First-principles data

DFT-PBE predicts that C2 Nd1 Ni2 (space group Fddd, No. 70) has a formation energy from the elements of 0.04 eV/atom.
r2SCAN+D3(BJ)-ATM predicts that C6H8FNTe2 (space group P41, No. 76) (remark: doubtful) has a CBM effective mass of 1.77 m_0.